DFT results

With hybrid DFT (HSE06), we obtain for C on O's site in alpha-quartz SiO2 (P3221) (charge 0, spin 1, about C1 symmetry, nucleus: O with 2 Si at 1.61 to 1.62 Å, 2.73 Å from the atom with the most spin) a p-orbital spin population in the atom's PAW sphere of 0.022 electrons. Calculations on a vacant O site next to an Al substitutional on Hf (Va_O–Al_Hf) in monoclinic hafnium oxide (P2_1/c, No. 14) (charge +2, spin 1/2, on the O site with 3 Hf at a mean 2.08 Å, about C1 symmetry, nucleus: O with 3 Hf at 2.06 to 2.15 Å, 2.73 Å from the atom with the most spin) with hybrid DFT (HSE06) yield a p-orbital spin population in the atom's PAW sphere of 0.019 electrons.